PET-OMat-S (machine-learned potential) predicts that CaMg2Au3 [P4/mmm] has a Voigt–Reuss–Hill shear modulus of 24.64 GPa, a Hill-averaged Young's modulus of 65.62 GPa, a single-crystal elastic constant C11 of 79.93 GPa, a single-crystal elastic constant C12 of 51.88 GPa, a single-crystal elastic constant C13 of 57.36 GPa and a single-crystal elastic constant C33 of 97.15 GPa.

r²SCAN+D4 gives BaSrTl4O4 [P2/m] (remark: doubtful: it includes the strain energy of another functional's geometry) a formation energy referenced to the R-3m phases of SrTl2O2 and BaTl2O2 of 6.324 meV/atom.